Compound & Space group & System & Functional & Remark & Result \\
\hline
CeScSb & I4/mmm & - & r2SCAN+rVV10 & - & magnetization M 0.96 Bohr magnetons per atom \\
Ag₁₈Bi₅GaSe₁₈ & P3 & spin polarization neglected & r2SCAN+rVV10 & - & D_calc 7.32 g/cm³; cohesive energy 3.09 eV per atom \\
Li₂BaSe₂ & I4/mmm & - & DFT-r2SCAN & - & D_calc 4.41 g/cm³; energy relative to the most stable decomposition products 32 meV/atom \\
Sc₄Sb₃Se & Cmmm & (010)-oriented surface & DFT-r2SCAN & - & surface energy σ 0.56 J m⁻² \\
ordered TiGe₀.₂₅Si₁.₇₅ & I2₁2₁2₁ & helium at an interstitial site (Heᵢ) & DFT-r2SCAN & - & He binding energy (one added atom) -3.78 eV; ΔV on adding one He atom 9.4 Å³; change in total magnetic moment of the cell on adding one He atom 0.00 Bohr magnetons \\
SrRu₃O₉ & P6/mmm & - & DFT-r2SCAN & - & magnetization M 0.00 Bohr magnetons per atom \\
Li₂MgGeO₄ & Pmn2₁ & neutral magnesium vacancy (V_Mg), Mg-rich conditions & DFT-r2SCAN & - & defect formation enthalpy ΔH_f 9.68 eV \\
Mg₇Zn₄SnO₁₂ & P3m1 & - & a fit to the RPA's screening (on r2SCAN's bands) & - & screening wavenumber 1.41 Å⁻¹ \\
BiGa₇(BF₄)₈ & I4̄2m & - & DFT-r2SCAN & - & D_calc 3.00 g/cm³; energy relative to the most stable decomposition products 73 meV/atom; cohesive energy 4.61 eV per atom \\
MgHgSnSe₄ & I4̄ & - & r2SCAN+rVV10 & - & bulk modulus 34 GPa \\
PtGe₂ & Pnnm & (101)-oriented surface & DFT-r2SCAN & - & workfunction 4.71 eV \\
ordered Cs₁.₇₅K₀.₂₅PdI₆ & I4̄2m & spin polarization neglected & HSEsol & - & D_calc 5.12 g/cm³ \\
BaAu₂SiSe₄ & C222₁ & - & r2SCAN+rVV10 & - & E_f -0.85 eV per atom \\
PaPt5 & P-3m1 & (0001) surface & DFT-r2SCAN & - & workfunction 5.40 eV \\
Sc₂SbTe & P6₃/mmc & - & DFT-r2SCAN & - & modulus of rigidity (G) 41 GPa; tensile modulus 104 GPa \\
BaPd₂Bi & Pnma & - & DFT-r2SCAN & - & mean atomic volume 25.6 Å³ per atom \\
ordered CuAlSe₁.₅S₀.₅ & C2 & - & HSEsol & - & calculated energy gap 2.47 eV \\
Sc₃AsTe₂ & C2/m & (101̄)-oriented surface & r2SCAN+rVV10 & - & workfunction 3.46 eV \\
CdAu₄Ge₂S₇ & Cc & (111̄)-oriented surface & DFT-r2SCAN & - & surface energy σ 0.16 J m⁻² \\
SrIr2O6 & P-31m & - & DFT-r2SCAN & - & E_f -1.40 eV per atom \\
Na₂BeB₂O₅ & C2/c & - & r2SCAN+rVV10, averaged at 300 K & - & average effective mass of holes 8.00 m_0 \\
CrB-type YSi & Cmcm & - & a learned potential, quasi-harmonic to first order, on a structure that the potential relaxed and DFT didn't & - & axial thermal expansivity (1/c)(dc/dT) at 300 K from an ML potential 10.9 ppm/K \\
BiSe₂ & C2/m & - & r2SCAN+D4 & - & exfoliation energy 21.7 meV/Å^2; exfoliation energy without dispersion correction 10.0 meV/Å^2 \\
Ga2Se5 & C2/m & (10-1) surface & r2SCAN+rVV10 & - & surface energy σ 0.17 J m⁻² \\
MgCu₂Ga₃ & P4mm & - & DFT-r2SCAN & - & E_f -0.08 eV per atom \\
Th3AsTe3 & P21/m & (001) surface & DFT-r2SCAN & on (001), next to Th & r2SCAN H₂* dissociation barrier 1.25 eV; energy barrier for dissociating gaseous H₂ on the surface (r²SCAN) 1.07 eV; adsorption energy ΔE_ads of H₂ dissociated into neighboring fragments, calculated with r2SCAN 0.36 eV; energy of the H₂ dissociation transition state with the r2SCAN functional 1.07 eV \\
TaNi5Zn2 & I4/mmm & (116) surface, no spin & DFT-r2SCAN & - & surface energy σ 2.24 J m⁻² \\
HfTeSe & P3m1 & - & r2SCAN+D4 & - & E_f -1.26 eV per atom \\
Ca3NiTi8F40 & P1 & (011) surface & DFT-PBEsol & - & surface energy σ 0.14 J m⁻² \\
LaCuSbO & P4/nmm & - & DFT-r2SCAN & - & bulk modulus 70 GPa \\
LaTi₇Ta₈C₁₆ & P1̄ & (301)-oriented surface & DFT-r2SCAN & - & workfunction 3.35 eV \\
Ta4MoC4 & I4/m & - & DFT-r2SCAN & - & Wulff shape elongation 1; particle flatness (Wulff model) 1.02; Wulff area ratio A_{hkl}/A_total for the dominant form 66 %; surface energy weighted by Wulff facet area fractions 2.074 J m⁻²; formation energy at a particle size of 5 nm -0.388 eV per atom; Wulff shape sphericity Ψ 0.81 \\